{"compound": "reduced-density amorphous InGaZnO4 (ρ = 4.75 g cm⁻³)", "system": "O atom (neighbours Ga at 1.84 Å (which has 5 O), Ga at 1.87 Å (5 O), In at 2.09 Å (4 O)), quenched structure 7, no defects, broadening of 1 eV, energy axis shifted so the ZnO peak matches experiment", "method": "LAK with a full core hole on r²SCAN geometries", "remark": "such values missed their lab check; a learned potential made the glass", "photon energy at which the O K-edge absorption cross section first reaches 0.25 Mb [eV]": 532.17, "centre of gravity of the oxygen K-edge X-ray absorption spectrum over 528–548 eV [eV]": 539.13, "energy of the 1st of 3 peaks in the oxygen K-edge X-ray absorption spectrum [eV]": 534.9, "O K-edge XAS peak position (peak 2 of 3) [eV]": 540.1, "position of the 3rd of 3 oxygen K-edge X-ray absorption peaks [eV]": 545.1}
{"compound": "a-In-Ga-O (cation ratio In:Ga = 3:1)", "system": "In atom (bonded to 5 O; 3.11 Å from the defect) at interstitial H (charge -1; as H on metal; nearest metals Ga at 1.6 Å, In at 2.4 Å, In at 3.1 Å, In at 3.3 Å and Ga at 3.6 Å)", "method": "r²SCAN", "remark": "not checked against measurements; a learned potential made the glass; usually not the lowest form at this charge; includes a lasting rearrangement of the glass; without the cell's charged background, about 0.2 eV higher per unit of positive charge; with the core hole its sign may differ", "initial-state In 1s core-level binding energy shift relative to the In average in the defect-free film [eV]": 0.14, "initial-state In 1s core-level binding energy shift relative to the same atom in the defect-free structure [eV]": -0.27}
{"compound": "a 3-atom Fe cluster on β-Si3N4(10-10) with 4.5 NH2 and 4.5 NH per nm²", "system": "lowest form found, unreacted with the surface", "method": "rev-vdW-DF2", "remark": "the same calculation in r2SCAN+rVV10 missed its lab check; may include a change of the surface itself; an atom lies within the surface; rests on an intact structure that is metastable against reacting with the surface; the flat form isn't level", "binding energy per atom relative to isolated adatoms (positive = bound) [eV]": 1.38, "E_(N−1) + E_1 − E_N (adsorbed clusters and isolated adatom) [eV]": 2.20, "per-atom energy with the bulk metal as zero [eV]": 2.55, "energy released per atom on forming the adsorbed cluster from free gas-phase atoms (positive if exothermic) [eV]": 2.48}
{"compound": "layered hexagonal (held flat) AlN with Mg on 8.33% of the cation sites and Si on 8.33% of the cation sites", "system": "clamped to the wurtzite phase's (0001) plane at -1% biaxial strain, one quasi-random Al40Mg4Si4N48 cell", "method": "r²SCAN+rVV10", "mean q_B(Al) [e]": 2.53, "mean q_B(Mg) [e]": 1.69, "mean q_B(Si) [e]": 3.19, "mean q_B(N) [e]": -2.51}
{"compound": "AlIr", "space_group": "Pm-3m", "system": "vacancy-mediated vanadium diffusion, replacing aluminum, with an aluminum-site vacancy as its partner", "method": "RPBE on r²SCAN geometries", "remark": "not checked against measurements; activation energies built on it missed their lab check", "E_m (3D) [eV]": 3.05, "highest saddle-point energy for solute jumps, relative to the most stable solute–vacancy pair [eV]": 3.05}
{"compound": "gaseous Si(OH)(OEt)", "system": "name: ethoxo(hydroxo)silicon", "method": "G0W0@ωB97X-D3(BJ)//ωB97X-D3(BJ)", "remark": "not checked against measurements", "ionization energy of occupied level 12, counted from the highest, degenerate levels grouped [eV]": 20.9, "ionization energy of occupied level 13, counted from the highest, degenerate levels grouped [eV]": 24.3, "ionization energy of occupied level 14, counted from the highest, degenerate levels grouped [eV]": 31.3}
{"compound": "GaSb (gallium antimonide)", "space_group": "F-43m", "system": "pure shear stress on the (001) plane in the [100] direction", "method": "r²SCAN", "τ_true at shear strain γ = 21% [GPa]": 7.27, "τ_true at shear strain γ = 24.5% [GPa]": 7.80, "τ_true at shear strain γ = 28% [GPa]": 7.62, "τ_true at shear strain γ = 31.5% [GPa]": 6.28}
{"compound": "gaseous GaH2Me", "system": "name: dihydrido(methyl)gallium", "method": "binary-encounter-Bethe (BEB) theory on G0W0 levels//ωB97X-D3(BJ)", "remark": "not checked against measurements", "σ_ion (total, electron impact, 12 eV) [Å²]": 0.294, "σ_ion (total, electron impact, 15 eV) [Å²]": 1.10, "σ_ion (total, electron impact, 20 eV) [Å²]": 2.90, "σ_ion (total, electron impact, 30 eV) [Å²]": 5.22, "σ_ion (total, electron impact, 50 eV) [Å²]": 7.01, "σ_ion (total, electron impact, 70 eV) [Å²]": 7.34}
{"compound": "B on Si's site with added H near the interface of HfO2 on Si(001)", "system": "3.1 Å into the Si from interface 1, the upper (001) face of Si against HfO2", "method": "HISS", "remark": "one site in one model; one charge is only metastable; the passivant doesn't stay bonded at the defect; its depth differs with its charge; the same calculation in HSE06 missed its lab check", "thermodynamic transition level ε(0/-1) relative to the Si valence band maximum [eV]": 1.89, "thermodynamic transition level ε(0/-2) relative to the Si valence band maximum [eV]": 1.90}
{"compound": "reaction AlH3(N(CH3)3)* → AlH3* + N(CH3)3* on Al/Sc-terminated Al3Sc(111) precovered with 2.5 acac per nm²", "system": "2.03 nm² cell, acac: acetylacetonate", "method": "harmonic transition-state theory on optB88-vdW//rev-vdW-DF2", "remark": "the same calculation in rev-vdW-DF2 missed its lab check on clean surfaces' barriers; the barrier may be too high, as the path starts above the reactants' lowest state; may be too fast, as any rise to the separated fragments isn't counted", "log10 of the unblocked reaction probability per gas-surface encounter at 300 °C (no blocking by the layer)": -8.3}
{"compound": "amorphous indium gallium zinc oxide with an atomic ratio of In:Ga:Zn = 1:3:6", "system": "O atom (bonded to 4 Zn at 1.95 to 2.11 Å), melt-quench model no. 6, without defects", "method": "r²SCAN with semicore states", "remark": "such values missed their lab check; a learned potential made the glass", "oxygen-17 quadrupolar coupling C_Q [MHz]": 3.45}
{"compound": "NbB2 (niobium diboride)", "space_group": "P6/mmm", "system": "Ge interstitial migration", "method": "RPBE on r²SCAN geometries", "remark": "not checked against measurements; a lower path may be missing", "migration energy in the (001) plane [eV]": 3.21, "upper bound on the migration barrier for three-dimensional diffusion [eV]": 3.55, "dissolution energy of Ge at the rate-limiting saddle point (reference: bulk germanium) [eV]": 12.39, "E_m for the direct interstitial mechanism, solute never residing on a host site [eV]": 0.44}
{"compound": "O at an interstitial site in amorphous Ga-Zn oxide (Ga:Zn = 5:1 at. ratio)", "system": "where the defect of charge 0 is a peroxide species, each O coordinated to Ga and Zn, the first at 1.98 and 2.02 Å, the second at 1.89 and 2.06 Å, respectively", "method": "HSE06 (relaxed in HSE06)", "remark": "a learned potential made the glass; not checked against measurements, and a related check on crystals missed; one site in one model", "(−/2−) level's depth below the conduction band minimum [eV]": 2.01, "(−/2−) level relative to the valence band maximum [eV]": 1.40}
{"compound": "Si2H6 adsorbed at the hydroxylated (111) facet of bixbyite-structured In2O3 bearing 3.4 bridging OH groups per nm²", "system": "not dissociated, surface concentration 0.56E14 cm-2", "method": "r²SCAN+rVV10", "remark": "at best metastable, as a reacted form is lower in r2SCAN+rVV10; a bond of the surface opens", "shift in the local vacuum level above the surface upon adsorption [eV]": 0.25}
{"compound": "BeTe (beryllium telluride)", "space_group": "F-43m", "system": "(111) ISF", "method": "HSE06 on r²SCAN geometries", "fault energy per unit area [mJ/m²]": 27.4}
{"compound": "amorphous indium gallium zinc oxide with an atomic ratio of In:Ga:Zn = 1:1:2", "system": "O atom (bonded to 3 In; 3.20 Å from the defect) at an O vacancy (charge +2; the missing O was bonded to 2 In and 1 Ga; nearest metals In at 2.3 Å, In at 2.3 Å, Ga at 3.2 Å, Ga at 3.3 Å and Ga at 3.3 Å)", "method": "HSE06 on r²SCAN geometries", "remark": "such values missed their lab check; a learned potential made the glass; includes a lasting rearrangement of the glass", "oxygen-17 quadrupolar coupling C_Q [MHz]": 4.72}